rev-vdW-DF2 gives solid Ga(C17H30N3)(Me)2 (C17H30N3 has SMILES C1CCC(N=C([N-]C2CCCCC2)N2CCCC2)CC1) (molecular crystal, space group Pbcn, 4 formula units per primitive cell, hypothetical packing copied from the Al analogue) a volumetric mass density of 1.310 g cm⁻³, a smallest of the lattice parameters a, b and c of 10.035 Å, a second-shortest cell length of 10.390 Å and a largest unit cell dimension of 18.301 Å. HSE06 on r2SCAN geometries gives an O atom (neighbours Ga at 1.86 Å (which has 5 O), In at 2.16 Å (6 O), In at 2.22 Å (5 O); 2.62 Å from the defect) at interstitial H (charge -1; as H on metal; nearest metals Zn at 1.6 Å, In at 2.1 Å, Ga at 2.3 Å, Ga at 2.9 Å and Ga at 3.0 Å) in amorphous InGaZnO4 (cooled at 270 K/ps) (remark: such values missed their lab check; a learned potential made the glass; usually not the lowest form at this charge) a ¹⁷O quadrupole coupling constant (C_Q) of 5.13 MHz and a quadrupolar asymmetry of 0.63. rev-vdW-DF2 predicts that the reaction CH3NH* → CH3N* + H* on Ni-terminated δ-Ni2Si(100) (axes b < a < c) (remark: this method missed its lab check) has an intrinsic activation energy of the surface step, from the adsorbed reactant of 1.44 eV. HSE06 on r2SCAN+rVV10 geometries gives a freestanding HfO2 membrane with (100) faces and 7 cation layers, derived from the tetragonal P42/nmc polymorph (indexed on a 3.6 × 3.6 × 5.2 Å cell, bare) (remark: not checked against measurements; the k-mesh can miss a band edge) an ionisation energy (mean of both faces) of 6.34 eV, an electron affinity averaged over both surfaces of 1.35 eV and a calculated band gap (counting any surface states) of 4.99 eV. ωB97M-V//r2SCAN+rVV10 predicts that the reaction Sc* + 3 F* + TMEDA(g) → Sc vacancy + ScF3(TMEDA)(g) (TMEDA = tetramethylethylenediamine) at a top Sc atom (originally bonded to 5 F) on ScF3(100) at its fivefold site (1.62 nm² cell) (remark: not checked against measurements; the vacancy's form may be peculiar to r2SCAN+rVV10) has a total reaction energy per atom removed of 3.08 eV. transition-state theory on r2SCAN+rVV10 predicts that isopropanol adsorbed on methylated amorphous SiO2 with 2.8 Si-CH3/nm² and 1.4 OH/nm² (model of SiOCH) (1.45 nm² cell, gas at 10 Pa) (remark: not checked against measurements; one patch of a glass that a learned potential made; the slab may have a lower form) has a log10 of the equilibrium site occupancy (fraction of sites) by the intact molecule at 250 °C, neglecting reactions of -5.5. PBEsol + transition-state theory with r2SCAN vibrations predicts that the Al adatom on Al-terminated D022 Al3Hf(001) (top atoms shifted to the lowest form found in the cut's own cell) (remark: the same calculation in r2SCAN missed its lab check on pure metals' adatoms) has a log10 of the single-defect diffusivity in cm² s⁻¹ at 300 °C of -10.0, a common logarithm of the surface mass-transport product δD (cm³/s) in stoichiometric material at 100 °C of -26.6, a common logarithm of the surface mass-transport product δD (cm³/s) in stoichiometric material at 300 °C of -20.8 and a common logarithm of the surface mass-transport product δD (cm³/s) in stoichiometric material at 400 °C of -19.3. r2SCAN + Landauer transport predicts that the hcp Ru(0001) / 7.2 C atoms per nm² / CsCl-type RuAl(110) junction (listed from the bottom up, matched at 15:8 surface cells, strained by up to 2%, close-packed rows parallel) (remark: this method missed its lab check on sharp joins of pure metals; an idealized interface; it has moments that may be an artifact) has a Sharvin-corrected specific resistance of 1.72 fΩ m², an average reflection probability R for electrons incident from the lower Ru side of 74.9 %, an average reflection probability of electrons arriving from the overlying RuAl of 69.1 % and a Landauer G/A of 0.4176 ×10¹⁵ S/m². LAK on r2SCAN geometries gives an O atom (bonded to 3 Ga; 2.55 Å from the defect) at interstitial H (charge -1; as H on metal; nearest metals Ga at 1.6 Å, Ga at 1.9 Å, Ga at 2.8 Å, Ga at 2.9 Å and Ga at 2.9 Å) in amorphous Ga2O3 (remark: such values missed their lab check; a learned potential made the glass; usually not the lowest form at this charge) a ¹⁷O quadrupole coupling constant (C_Q) of 5.69 MHz. LAK gives rock-salt scandium arsenide [Fm-3m, No. 225] (r2SCAN structure) an average Fermi velocity of 7.12 ×10⁵ m/s. r2SCAN ΔSCF on HSE06 geometries gives an O atom (bonded to 2 Si at 1.65 Å with an angle of 116°; 3.9 Å from the defect's centre; 4.2 Å into the amorphous SiO2 from the interface) at a Si dangling bond (backed by three C) with added F (charge 0; 0.5 Å into the amorphous SiO2 from the interface) in a stack of SiO2/4H-SiC(1-100) (remark: atoms' shifts narrowly missed their lab check; one small model of the interface) an O 1s CLS vs. mean BE inside defect-free a-SiO2 of -0.22 eV. rev-vdW-DF2//r2SCAN+rVV10 gives the ligand transfer F* + AlCl(CH3)2 → Cl* + AlF(CH3)2, which hands Cl to a top In atom (originally bonded to 6 F) on InF3(01-12) slab (1.17 nm² cell) (remark: r2SCAN+rVV10 missed its lab check on barriers; a higher saddle may lie on the way; a lower path may exist; other bonds change too; the barrier may be largely the molecule's release from another site; the saddle may be that of another motion) a reverse barrier from the adsorbed products of 1.80 eV and an overall barrier height with desorption, max(E_j − E_i) for state j after state i of 2.47 eV. r²SCAN gives a complex of a B-for-C substitution and interstitial C in 4H-silicon carbide (4H polytype, charge -1, Cs symmetry, further mode above the host's phonon bands: the only one, largest on a C with 4 Si as neighbours) a harmonic vibrational frequency of 983 cm⁻¹. PBE0-D3(BJ)/SMD//B3LYP-D4 gives the aqueous reaction HF + SiF2(NH2)2 → NH3 + SiF3(NH2) (undissociated molecules at 1 mol/L in pure water, no explicit solvent) (remark: checked against only a few measurements; the continuum hydrates HF too weakly) a reaction Gibbs energy Δ_rG at 25 °C of -60.2 kJ mol⁻¹. scalar-relativistic LDA gives a free pair of neutral zinc and yttrium atoms (lowest electronic state found, head-on collision, by centre-of-mass energy) (remark: not checked against measurements) a classical turning point at 1 eV of 2.120 Å, a classical turning point at 3 eV of 1.914 Å, a classical turning point at 10 eV of 1.621 Å, a classical turning point at 30 eV of 1.342 Å, a classical turning point at 100 eV of 1.054 Å and a classical turning point at 300 eV of 0.817 Å. ωB97M-V/SMD//B3LYP-D4 gives H3O⁺-promoted acid hydrolysis of the Si-Cl bond of the halogen-etched Si model cluster Si(SiH3)3-Cl in water (3 further explicit waters, etchant at 1 mol/L, associative path) (remark: this method missed its lab check; the change with temperature is unreliable; probably too high, as the hydronium must stay beside the bond) an effective activation Gibbs energy at 80 °C (maximum rise above the lowest preceding minimum, reactants included) of 90.1 kJ mol⁻¹, a log10 of the Eyring rate constant per bond (s⁻¹) at 80 °C and 1 M etchant of -0.5, an effective activation Gibbs energy at 160 °C (maximum rise above the lowest preceding minimum, reactants included) of 107.2 kJ mol⁻¹ and a log10 of the Eyring rate constant per bond (s⁻¹) at 160 °C and 1 M etchant of 0.0. r²SCAN gives an Er-for-Al substitution in alpha-alumina a d_NN(Er–O) at q = +1 of 2.05 Å and a displacement of Er from the lattice site in charge state +1 of 0.32 Å. r²SCAN predicts that a free-standing 0.78 nm thick (111) film of RuAl [Pm-3m] (9 atomic layers, both faces Al-terminated) has a separation of atomic planes 1 and 2 from the top after relaxation of 0.617 Å, a separation of atomic planes 2 and 3 from the top after relaxation of 0.941 Å and a separation of atomic planes 3 and 4 from the top after relaxation of 0.883 Å. rev-vdW-DF2 with HSE06 band edges gives an Ar interstitial in sinoite (disilicon dinitride oxide) (with the pure elements as reservoirs) (remark: a lower state may be missing; not checked against measurements) a midgap formation energy of 2.27 eV and an energetically most favorable charge state, Fermi level halfway between VBM and CBM of 0.00 e. RPBE gives diffusion of the Al vacancy along the Σ11 (113)[1-10] symmetric tilt grain boundary in L12 Al3Sc (remark: not checked against measurements) a segregation energy of the defect from the Al3Sc lattice interior (negative = trapped at the boundary) of 0.05 eV. ωB97M-V//ωB97X-D3(BJ) gives gaseous TaMeCl3 (name: trichloro(methyl)tantalum) (remark: not checked against measurements) an ionisation energy (vertical) of 7.38 eV, an adiabatic ionisation energy of 6.89 eV and a vertical first electron affinity of 1.17 eV. r²SCAN gives an O atom (bonded to 3 In; 2.87 Å from the defect) at interstitial H (charge +1; as a hydroxyl; nearest metals In at 2.5 Å, In at 2.7 Å, In at 2.7 Å, In at 2.9 Å and In at 3.0 Å) in a-InGaO (In:Ga = 3:1) (remark: not checked against measurements; a learned potential made the glass; includes a lasting rearrangement of the glass; without the cell's charged background, about 0.2 eV higher per unit of positive charge; with the core hole its sign may differ) a ΔE_B(O 1s, initial state) with respect to the pristine-film O average of 0.33 eV and a defect-induced initial-state shift in the O 1s binding energy of the same atom of 0.23 eV. r2SCAN ΔSCF on r2SCAN+rVV10 geometries gives a C atom (bonded to O and 2 C; one of 2 alike) of intact adsorbed acetylacetone (enol) on Mo(110), with half a layer of O in threefold hollows (2×1) (coverage 0.89 per nm²) (remark: not checked against measurements; at best metastable, as a reacted form is lower) a core-level C 1s binding-energy shift (relative to C bonded to O and 2 C in gaseous Hacac, 1.31, 1.38 and 1.49 Å from its heavy neighbours, after adding the adsorbate-free surface's work function) of -1.81 eV, an initial-state part of the C 1s shift (relative to C bonded to O and 2 C in gaseous Hacac, 1.31, 1.38 and 1.49 Å from its heavy neighbours, after adding the adsorbate-free surface's work function) of 1.73 eV and a final-state (screening) part of the C 1s shift (relative to C bonded to O and 2 C in gaseous Hacac, 1.31, 1.38 and 1.49 Å from its heavy neighbours, after adding the adsorbate-free surface's work function) of -3.54 eV. optB88-vdW//rev-vdW-DF2 predicts that the Ir deposition reaction IrH(PF3)4 (g) + 1/4 HCHO (g) → Ir (s) + 4 PF3 (g) + 1/4 CH4 (g) + 1/4 H2O (g) (remark: this method missed its lab check, putting depositions too far uphill) has a reaction energy (electronic) of 1.42 eV, a reaction free energy at 200 °C with each gas at 1 bar of -1.23 eV, a reaction free energy at 300 °C with each gas at 1 bar of -1.74 eV and a reaction free energy at 400 °C with each gas at 1 bar of -2.24 eV.